beta-Si3N4 (P63/m), B on Si's site next to C on N's site, charge +1, spin 1/2, on the N site with 3 Si at a mean 1.73 Å, about C1 symmetry, nucleus: Si with 4 N at 1.70 to 1.90 Å, 2.71 Å from the atom with the most spin by r2SCAN on HSE06 geometries (remark: the isotropic part lacks core polarization) -> isotropic hyperfine constant a(²⁹Si) -11.4 MHz, axial component b of the ²⁹Si hyperfine tensor (A∥ = a + 2b) -0.66 MHz
diamond cubic Si, complex formed by interstitial nitrogen and substitutional antimony, charge +1, spin 1/2, about Cs symmetry, nucleus: Si with 3 Si at 2.34 to 2.36 Å and 1 Sb at 2.66 Å, 5.89 Å from the atom with the most spin by HSE06 (remark: sensitive to the k-mesh; the isotropic part lacks core polarization) -> isotropic hyperfine constant a(²⁹Si) -77.1 MHz, axial component b of the ²⁹Si hyperfine tensor (A∥ = a + 2b) -12.8 MHz
4H-SiC (P6_3mc), carbon divacancy, 4H polytype, charge -1, spin 1/2, on the quasi-cubic site of C and the quasi-cubic site of C, about C1 symmetry, nucleus: Si with 4 C at 1.88 to 1.89 Å, 3.05 Å from the atom with the most spin by PBEsol on HSE06 geometries (remark: the isotropic part lacks core polarization) -> isotropic hyperfine constant a(²⁹Si) -24.9 MHz, axial component b of the ²⁹Si hyperfine tensor (A∥ = a + 2b) -2.11 MHz
low quartz (SiO2), arsenic dopant on a silicon site, charge 0, spin 1/2, about C2 symmetry, nucleus: Si with 4 O at 1.60 to 1.62 Å, 4.55 Å from the atom with the most spin, mean of 2 alike by DD-PBE0 on HSE06 geometries (remark: this charge is never the stable one; the isotropic part lacks core polarization) -> isotropic hyperfine constant a(²⁹Si) 0.68 MHz, axial component b of the ²⁹Si hyperfine tensor (A∥ = a + 2b) -0.20 MHz
Si2N2O (Cmc21), C on N's site next to a vacancy of N, charge +3, spin 1/2, about C1 symmetry, nucleus: Si with 1 O at 1.61 Å, 2 N at 1.71 to 1.72 Å and 1 C at 1.81 Å, 1.81 Å from the atom with the most spin by PBEsol on HSE06 geometries (remark: the isotropic part lacks core polarization) -> isotropic hyperfine constant a(²⁹Si) 23.4 MHz, axial component b of the ²⁹Si hyperfine tensor (A∥ = a + 2b) -0.79 MHz
zinc-blende Si0.5Ge0.5, complex formed by a vacant silicon site and a boron dopant on a silicon site, an ordered alloy, charge 0, spin 1/2, about Cs symmetry, nucleus: Si with 4 Ge at 2.40 to 2.41 Å, 2.41 Å from the atom with the most spin, mean of 2 alike by HSE06 (remark: the isotropic part lacks core polarization) -> isotropic hyperfine constant a(²⁹Si) -10.8 MHz, axial component b of the ²⁹Si hyperfine tensor (A∥ = a + 2b) -4.56 MHz